When the neutral Pt vacancy (site 1 of 5) in TaFePt₁₄ in P4/mmm, No. 123 (32-atom cell, from the pure elements) is calculated with r²SCAN, the defect formation enthalpy ΔHf is 0.74 eV. When Sr₃Ca₃Ga₄P₈ in C2, No. 5 is calculated with HSE06, the density ρ is 3.544 g/cm³, the average nearest-neighbour interatomic distance is 2.564 Å, the a-axis lattice constant is 12.91 Å, the length of lattice vector b is 10.05 Å, the cell parameter along the c axis is 6.571 Å and the conventional unit-cell parameter β is 90.31 degrees. When the neutral H vacancy in KPO₂H₂ in C2/c, No. 15 (24-atom cell) is calculated with HSE06, the average nearest-neighbor outward relaxation at the defect site is -0.018 Å and the max. displacement of host atoms is 0.058 Å. When CePd₂In(10-10) in P6₃/mmc, No. 194 (8.0 Å film) is calculated with HSE12s, the magnetization M is 0.28 μB/atom.